Relaxed structures from a DFT study of these cases:
- H2 adsorbed on a full inhibitor layer of butanoic acid (bound by nPrCOOH + OH* → C4H7O2* + H2O; 3.4 per nm²) on amorphous SiO2 with 4.1 OH per nm²
- the reaction C4H7O2* + H2 → nPrCOOH + H* at a full inhibitor layer of butanoic acid (bound by nPrCOOH + OH* → C4H7O2* + H2O; 3.4 per nm²) on amorphous SiO2 with 4.1 OH per nm²

They can include metastable forms and reference structures, such as a clean host or a free molecule. Learned potentials proposed many of the starting structures, and made any amorphous part.

A slab (C20H44O65Si29), relaxed in r2SCAN+rVV10 with the first 34 atoms held:
158
Lattice="12.0481 0 0 -0.1842 12.0409 0 0 0 32.5" pbc="T T F"
H 6.495 8.504 6
H 1.397 2.37 6.221
H 5.891 4.253 6.189
H 11.44 11.547 6.236
O 0.269 11.591 6.618
O 0.771 2.226 6.933
O 8.161 3.645 7.092
H 10.633 4.226 7.212
Si 6.606 3.958 7.436
Si 6.571 8.685 7.449
Si 0.771 0.764 7.654
O 7.192 10.182 7.744
H 2.94 4.14 7.884
Si 9.444 3.98 8.027
O 5.941 2.668 8.148
O 7.549 7.546 8.092
O 5.076 8.57 8.086
O 2.237 0.405 8.21
O 6.488 5.182 8.481
O 9.145 0.083 8.704
O 11.695 0.874 8.784
O 9.067 5.368 8.81
O 3.884 10.753 8.875
O 9.703 2.679 8.951
Si 7.654 6.183 8.968
Si 7.948 10.878 9.001
Si 3.326 0.06 9.347
Si 10.2 1.178 9.301
Si 4.285 9.267 9.312
O 8.806 9.659 9.647
O 2.968 8.441 9.835
O 6.863 11.426 10.101
O 5.329 9.28 10.562
O 2.308 11.819 10.685
Si 3.017 4.294 9.33
O 3.022 5.891 9.46
O 4.47 1.162 9.656
Si 5.359 2.511 9.657
O 4.385 3.745 9.99
O 1.808 3.595 10.156
O 7.301 6.455 10.513
Si 2.858 7.022 10.568
O 6.544 2.608 10.766
O 10.343 1.106 10.904
Si 9.173 9.474 11.226
O 1.412 6.788 11.27
O 10.64 10.029 11.535
O 11.738 3.285 11.555
O 4.131 7.036 11.583
Si 1.307 3.31 11.673
O 9.008 7.955 11.734
Si 7.094 11.494 11.713
O 9.037 3.184 11.753
Si 10.451 2.381 11.909
Si 4.988 8.39 11.925
Si 7.606 2.441 11.971
Si 7.679 7.051 11.957
Si 1.985 0.281 12.132
O 7.956 0.866 12.069
O 8.124 10.333 12.096
O 1.96 1.919 12.224
O 0.287 11.831 12.303
O 6.416 7.919 12.526
O 1.711 4.577 12.642
Si 1.181 6.118 12.729
O 5.845 11.357 12.743
Si 11.389 10.651 12.826
O 4.03 9.24 12.907
O 8.038 5.869 12.986
H 4.646 4.955 13.073
O 2.738 11.576 13.219
O 11.705 6.114 13.309
O 10.711 1.855 13.406
O 7.045 2.822 13.442
O 0.211 9.4 13.376
H 5.046 4.495 13.5
O 1.906 7.192 13.724
O 10.307 11.3 13.881
Si 3.349 10.273 13.961
Si 1.122 8.494 14.357
Si 5.874 11.401 14.386
Si 10.22 0.758 14.469
Si 8.518 5.66 14.508
O 9.106 4.172 14.691
Si 7.318 1.99 14.816
Si 11.279 6.496 14.836
O 7.156 10.465 14.835
O 6.162 0.863 14.922
O 8.705 1.133 14.887
O 9.692 6.735 14.89
O 2.286 9.465 14.893
O 4.511 10.775 14.954
H 2.451 2.317 15.116
O 0.926 0.048 15.202
O 7.177 6.05 15.389
O 0.039 7.81 15.376
H 9.568 3.97 15.532
H 4.722 6.77 15.465
H 9.371 9.533 15.51
O 11.693 5.221 15.779
O 11.053 0.986 15.882
H 8.204 8.328 15.927
C 0.325 0.712 16.013
C 2.793 2.584 16.119
H 3.873 2.732 16.076
O 7.05 3.008 16.054
C 7.487 10.255 16.136
H 4.645 5.166 16.168
C 8.615 9.283 16.261
H 2.339 3.544 16.385
C 4.635 6.23 16.411
H 2.474 6.337 16.465
C 7.162 6.096 16.744
H 2.907 0.561 16.853
C 11.221 4.843 16.999
O 6.885 10.774 17.043
C 2.434 1.505 17.134
O 10.476 3.898 17.082
C 3.326 6.591 17.099
C 0.928 1.294 17.256
C 5.84 6.538 17.295
H 3.271 7.66 17.321
H 10.961 10.389 17.291
C 6.817 2.805 17.393
O 8.15 5.843 17.394
H 0.396 2.217 17.498
H 5.923 7.621 17.462
H 7.42 0.813 17.585
H 8.729 1.973 17.71
H 9.765 8.242 17.721
C 9.206 9.179 17.656
O 5.968 3.452 17.938
H 11.618 6.713 17.865
H 9.577 11.305 17.901
C 7.699 1.776 18.028
H 3.221 6.046 18.041
C 10.115 10.357 17.984
H 0.69 0.589 18.064
H 2.828 1.777 18.117
C 11.734 5.657 18.14
H 0.773 5.506 18.178
H 5.743 6.077 18.279
H 8.395 9.11 18.386
H 10.512 10.286 18.998
H 9.986 5.422 19.342
C 7.579 1.728 19.544
C 11.068 5.353 19.47
H 6.521 1.676 19.813
H 11.282 4.318 19.751
H 8.04 0.801 19.895
H 7.801 3.861 19.857
H 9.304 2.952 19.989
C 8.236 2.927 20.215
H 11.3 7.34 20.302
C 11.541 6.306 20.558
H 0.574 6.244 20.701
H 8.12 2.889 21.299
H 11.064 6.081 21.512

A slab (C20H44O65Si29), relaxed in r2SCAN+rVV10 with the first 34 atoms held:
158
Lattice="12.0481 0 0 -0.1842 12.0409 0 0 0 32.5" pbc="T T F"
H 6.495 8.504 6
H 1.397 2.37 6.221
H 5.891 4.253 6.189
H 11.44 11.547 6.236
O 0.269 11.591 6.618
O 0.771 2.226 6.933
O 8.161 3.645 7.092
H 10.633 4.226 7.212
Si 6.606 3.958 7.436
Si 6.571 8.685 7.449
Si 0.771 0.764 7.654
O 7.192 10.182 7.744
H 2.94 4.14 7.884
Si 9.444 3.98 8.027
O 5.941 2.668 8.148
O 7.549 7.546 8.092
O 5.076 8.57 8.086
O 2.237 0.405 8.21
O 6.488 5.182 8.481
O 9.145 0.083 8.704
O 11.695 0.874 8.784
O 9.067 5.368 8.81
O 3.884 10.753 8.875
O 9.703 2.679 8.951
Si 7.654 6.183 8.968
Si 7.948 10.878 9.001
Si 3.326 0.06 9.347
Si 10.2 1.178 9.301
Si 4.285 9.267 9.312
O 8.806 9.659 9.647
O 2.968 8.441 9.835
O 6.863 11.426 10.101
O 5.329 9.28 10.562
O 2.308 11.819 10.685
Si 3.021 4.294 9.328
O 3.041 5.891 9.452
O 4.471 1.16 9.656
Si 5.36 2.509 9.657
O 4.385 3.741 9.991
O 1.809 3.602 10.154
O 7.304 6.451 10.517
Si 2.862 7.019 10.56
O 6.546 2.604 10.763
O 10.343 1.109 10.904
O 1.411 6.779 11.246
Si 9.171 9.471 11.227
O 10.638 10.027 11.532
O 11.737 3.287 11.551
O 4.128 7.038 11.585
Si 1.307 3.313 11.67
O 9.004 7.952 11.739
Si 7.095 11.494 11.714
O 9.035 3.187 11.752
Si 10.451 2.385 11.907
Si 4.985 8.393 11.925
Si 7.605 2.44 11.97
Si 7.673 7.05 11.962
Si 1.983 0.283 12.131
O 7.96 0.865 12.069
O 8.121 10.33 12.096
O 1.958 1.921 12.219
O 0.284 11.834 12.304
O 6.412 7.922 12.527
O 1.709 4.58 12.639
Si 1.178 6.121 12.709
O 5.846 11.362 12.746
Si 11.383 10.655 12.823
H 4.715 4.952 12.906
O 4.028 9.248 12.903
O 8.013 5.874 13.007
O 2.732 11.579 13.223
H 5.081 4.433 13.294
O 11.699 6.127 13.279
O 10.71 1.863 13.406
O 7.038 2.819 13.439
O 0.201 9.406 13.381
O 1.902 7.201 13.697
O 10.292 11.308 13.866
Si 3.347 10.275 13.963
Si 1.12 8.494 14.349
Si 5.872 11.404 14.389
Si 10.213 0.763 14.462
Si 8.516 5.664 14.522
O 9.097 4.172 14.693
Si 7.311 1.996 14.817
Si 11.288 6.488 14.814
O 7.158 10.473 14.836
O 6.16 0.865 14.928
O 8.7 1.143 14.886
O 9.705 6.732 14.879
O 2.287 9.46 14.889
O 4.509 10.778 14.954
H 2.463 2.169 15.094
O 0.718 12.013 15.234
O 7.212 6.094 15.445
O 0.049 7.795 15.369
H 9.571 3.971 15.528
H 9.415 9.62 15.479
H 5.204 7.585 15.622
O 11.721 5.195 15.721
H 3.244 6.039 15.683
H 4.736 5.103 15.792
O 11.047 0.974 15.875
H 8.296 8.366 15.862
C 0.307 0.661 16.029
O 7.038 3.025 16.046
C 2.755 2.505 16.092
H 3.828 2.705 16.075
C 7.511 10.258 16.13
C 8.673 9.324 16.226
H 2.249 3.455 16.287
C 4.121 5.844 16.303
C 4.903 7.124 16.568
C 7.306 6.201 16.794
H 2.9 0.517 16.913
C 11.316 4.778 16.95
O 10.544 3.855 17.043
H 4.265 7.854 17.074
O 6.905 10.745 17.053
C 2.41 1.465 17.151
H 3.794 5.392 17.243
C 0.907 1.238 17.275
H 11.016 10.435 17.263
C 6.874 2.86 17.398
O 8.292 5.828 17.386
C 6.135 6.891 17.436
H 0.368 2.156 17.521
H 7.345 0.827 17.573
H 8.734 1.893 17.635
C 9.28 9.199 17.613
H 9.855 8.27 17.652
H 6.536 7.846 17.797
H 11.756 6.592 17.896
H 9.623 11.324 17.895
C 7.707 1.77 17.999
O 6.112 3.579 17.981
H 0.972 5.409 18.003
C 10.173 10.382 17.959
H 0.678 0.528 18.08
H 2.792 1.785 18.124
C 11.932 5.526 18.086
H 5.894 6.31 18.33
H 8.481 9.104 18.352
H 10.576 10.298 18.97
H 10.321 5.18 19.441
C 7.657 1.734 19.518
C 11.411 5.117 19.451
H 11.657 4.067 19.633
H 6.612 1.761 19.839
H 8.042 3.846 19.816
H 8.066 0.776 19.851
H 9.485 2.835 19.86
C 8.433 2.882 20.149
H 11.732 7.043 20.39
H 1.027 5.919 20.597
C -0.062 5.993 20.554
H 8.378 2.849 21.239
H 11.593 5.706 21.53

A slab (C20H42O65Si29), relaxed in r2SCAN+rVV10 with the first 34 atoms held:
156
Lattice="12.0481 0 0 -0.1842 12.0409 0 0 0 32.5" pbc="T T F"
H 6.495 8.504 6
H 1.397 2.37 6.221
H 5.891 4.253 6.189
H 11.44 11.547 6.236
O 0.269 11.591 6.618
O 0.771 2.226 6.933
O 8.161 3.645 7.092
H 10.633 4.226 7.212
Si 6.606 3.958 7.436
Si 6.571 8.685 7.449
Si 0.771 0.764 7.654
O 7.192 10.182 7.744
H 2.94 4.14 7.884
Si 9.444 3.98 8.027
O 5.941 2.668 8.148
O 7.549 7.546 8.092
O 5.076 8.57 8.086
O 2.237 0.405 8.21
O 6.488 5.182 8.481
O 9.145 0.083 8.704
O 11.695 0.874 8.784
O 9.067 5.368 8.81
O 3.884 10.753 8.875
O 9.703 2.679 8.951
Si 7.654 6.183 8.968
Si 7.948 10.878 9.001
Si 3.326 0.06 9.347
Si 10.2 1.178 9.301
Si 4.285 9.267 9.312
O 8.806 9.659 9.647
O 2.968 8.441 9.835
O 6.863 11.426 10.101
O 5.329 9.28 10.562
O 2.308 11.819 10.685
Si 3.012 4.303 9.328
O 3.021 5.898 9.463
O 4.466 1.164 9.657
Si 5.354 2.515 9.658
O 4.377 3.746 9.986
O 1.799 3.612 10.151
O 7.306 6.466 10.512
Si 2.86 7.025 10.577
O 6.522 2.616 10.781
O 10.336 1.103 10.9
Si 9.193 9.482 11.219
O 1.414 6.797 11.282
O 11.722 3.297 11.528
O 10.666 10.039 11.508
O 4.136 7.037 11.589
O 9.018 3.194 11.719
Si 1.29 3.324 11.663
O 9.022 7.966 11.729
Si 7.106 11.488 11.718
Si 10.433 2.396 11.883
Si 4.99 8.394 11.925
Si 7.594 2.451 11.98
Si 7.689 7.066 11.953
Si 1.994 0.299 12.129
O 7.934 0.873 12.073
O 8.17 10.357 12.097
O 1.955 1.933 12.204
O 0.303 11.845 12.35
O 6.424 7.932 12.523
O 1.688 4.581 12.647
Si 1.17 6.126 12.741
Si 11.397 10.644 12.813
O 5.886 11.286 12.77
O 4.011 9.248 12.889
O 8.06 5.884 12.975
O 2.727 11.606 13.25
O 11.695 6.14 13.325
O 10.685 1.864 13.367
O 0.227 9.394 13.351
O 7.072 2.831 13.465
O 1.911 7.193 13.736
O 10.362 11.297 13.901
Si 3.358 10.283 13.954
Si 1.123 8.496 14.355
Si 5.914 11.358 14.417
Si 10.268 0.77 14.459
Si 8.52 5.657 14.502
O 9.131 4.176 14.663
Si 7.357 1.967 14.823
O 6.202 0.84 14.885
O 8.755 1.122 14.904
Si 11.263 6.521 14.854
O 9.671 6.748 14.92
O 2.272 9.496 14.885
O 4.518 10.768 14.95
O 7.156 10.41 14.951
H 1.576 1.96 15.216
O 7.142 5.985 15.346
H 4.593 6.147 15.275
O 0.035 7.834 15.377
H 9.596 3.947 15.492
H 3.278 1.665 15.603
O 11.355 1.1 15.658
O 11.673 5.245 15.795
C 2.288 1.834 16.032
H 4.679 4.54 15.986
H 8.132 8.354 15.97
O 7.112 2.928 16.104
H 2.362 5.444 16.153
C 4.522 5.596 16.217
C 7.291 10.236 16.308
H 9.282 9.593 16.38
H 1.741 11.774 16.407
H 2.328 2.773 16.59
C 7.021 5.812 16.684
C 8.3 9.19 16.651
C 11.424 0.424 16.821
C 3.144 5.789 16.833
C 1.909 0.682 16.954
C 11.167 4.845 16.994
O 10.553 3.807 17.055
H 2.952 6.842 17.059
O 6.621 10.87 17.082
O 10.426 11.616 17.101
C 5.626 6.06 17.168
H 5.543 7.145 17.324
C 6.798 2.598 17.412
O 7.974 5.518 17.368
H 7.999 0.89 17.597
H 2.671 0.589 17.731
C 0.546 0.832 17.663
H 3.055 5.222 17.764
H 11.118 6.765 17.832
H 0.398 1.88 17.948
O 5.753 2.957 17.87
H 8.815 2.395 17.959
C 7.881 1.846 18.12
H 5.535 5.586 18.146
C 11.449 5.763 18.136
C 8.258 8.744 18.111
H 0.491 5.848 18.229
H 8.799 7.797 18.186
H 7.221 8.519 18.38
H 0.509 0.225 18.567
H 9.888 9.935 18.904
H 8.312 10.702 19.038
C 8.833 9.746 19.102
H 9.715 5.235 19.257
C 10.786 5.347 19.438
C 7.599 1.627 19.599
H 6.601 1.198 19.709
H 11.157 4.362 19.733
H 8.306 0.882 19.973
H 7.045 3.677 20.045
H 8.73 9.373 20.123
H 10.641 7.345 20.265
C 7.721 2.906 20.418
H 8.738 3.3 20.367
C 11.036 6.364 20.542
H 0.055 6.481 20.744
H 7.484 2.726 21.468
H 10.551 6.062 21.47

A slab (C16H36O63Si29), relaxed in r2SCAN+rVV10 with the first 34 atoms held:
144
Lattice="12.0481 0 0 -0.1842 12.0409 0 0 0 32.5" pbc="T T F"
H 6.495 8.504 6
H 1.397 2.37 6.221
H 5.891 4.253 6.189
H 11.44 11.547 6.236
O 0.269 11.591 6.618
O 0.771 2.226 6.933
O 8.161 3.645 7.092
H 10.633 4.226 7.212
Si 6.606 3.958 7.436
Si 6.571 8.685 7.449
Si 0.771 0.764 7.654
O 7.192 10.182 7.744
H 2.94 4.14 7.884
Si 9.444 3.98 8.027
O 5.941 2.668 8.148
O 7.549 7.546 8.092
O 5.076 8.57 8.086
O 2.237 0.405 8.21
O 6.488 5.182 8.481
O 9.145 0.083 8.704
O 11.695 0.874 8.784
O 9.067 5.368 8.81
O 3.884 10.753 8.875
O 9.703 2.679 8.951
Si 7.654 6.183 8.968
Si 7.948 10.878 9.001
Si 3.326 0.06 9.347
Si 10.2 1.178 9.301
Si 4.285 9.267 9.312
O 8.806 9.659 9.647
O 2.968 8.441 9.835
O 6.863 11.426 10.101
O 5.329 9.28 10.562
O 2.308 11.819 10.685
Si 3.014 4.296 9.329
O 3.023 5.892 9.461
O 4.469 1.162 9.659
Si 5.359 2.513 9.659
O 4.379 3.742 9.99
O 1.8 3.6 10.148
O 7.304 6.465 10.514
Si 2.862 7.022 10.571
O 6.54 2.616 10.77
O 10.349 1.106 10.904
Si 9.18 9.476 11.221
O 1.418 6.792 11.279
O 10.655 10.03 11.503
O 11.734 3.29 11.557
O 4.137 7.035 11.585
Si 1.302 3.317 11.666
O 9.011 7.961 11.74
Si 7.1 11.494 11.713
O 9.036 3.18 11.754
Si 10.452 2.377 11.917
Si 4.984 8.395 11.923
Si 7.602 2.444 11.978
Si 7.673 7.066 11.96
Si 1.996 0.291 12.13
O 7.95 0.869 12.061
O 8.146 10.347 12.095
O 1.959 1.924 12.211
O 0.31 11.824 12.351
O 6.415 7.941 12.526
O 1.725 4.575 12.637
Si 1.198 6.116 12.738
O 5.855 11.34 12.746
Si 11.394 10.628 12.806
O 4.005 9.252 12.884
O 8.005 5.89 13.001
O 11.728 6.108 13.329
O 0.215 9.37 13.346
O 2.735 11.61 13.253
O 10.729 1.841 13.405
O 7.039 2.813 13.451
O 1.93 7.191 13.73
O 10.356 11.277 13.89
Si 3.356 10.281 13.954
Si 1.127 8.484 14.347
Si 5.893 11.386 14.391
Si 10.269 0.748 14.499
Si 8.537 5.644 14.5
O 9.141 4.159 14.595
Si 7.341 1.971 14.817
O 7.169 10.44 14.832
O 6.18 0.847 14.925
O 8.724 1.107 14.86
Si 11.291 6.486 14.856
O 9.706 6.725 14.881
O 2.262 9.501 14.877
O 4.525 10.754 14.949
H 9.635 3.9 15.405
O 0.053 7.808 15.377
O 7.231 6 15.453
H 9.415 9.547 15.479
H 11.067 0.872 15.72
O 11.725 5.235 15.812
H 4.919 7.065 15.776
H 8.26 8.344 15.938
O 7.135 2.966 16.083
C 7.544 10.274 16.128
C 8.675 9.306 16.248
H 5.805 8.361 16.556
O 10.556 3.638 16.821
C 7.332 6.016 16.803
C 5.214 7.462 16.75
C 11.25 4.621 16.923
O 6.973 10.827 17.036
H 3.401 8.608 17.057
H 10.97 10.542 17.237
C 6.861 2.703 17.408
O 8.364 5.709 17.359
H 7.826 0.846 17.483
C 6.066 6.429 17.485
H 5.497 5.501 17.619
C 3.985 7.84 17.564
C 9.293 9.229 17.633
H 3.342 6.971 17.727
H 9.902 8.322 17.682
H 8.831 2.206 17.939
O 5.928 3.241 17.93
H 9.554 11.366 17.902
C 10.147 10.449 17.951
C 7.832 1.772 18.065
H 11.47 6.304 18.148
H 0.747 5.177 18.226
C 11.7 5.232 18.206
H 8.499 9.117 18.376
H 6.339 6.771 18.486
H 4.27 8.232 18.543
H 10.578 10.386 18.951
H 9.987 4.669 19.341
H 11.315 3.531 19.448
C 11.073 4.597 19.434
C 7.508 1.484 19.524
H 6.448 1.232 19.603
H 8.064 0.592 19.827
H 7.333 3.556 20.139
C 7.842 2.644 20.454
H 8.917 2.84 20.457
C 11.543 5.265 20.718
H 11.274 6.323 20.732
H 0.579 5.195 20.828
H 7.54 2.426 21.479
H 11.088 4.797 21.592
